According to r²SCAN, transgranular (lattice) diffusion of Si in fcc Cu (remark: this method missed its lab check) has a diffusion barrier of the Si_CuV_Cu pair of 0.77 eV.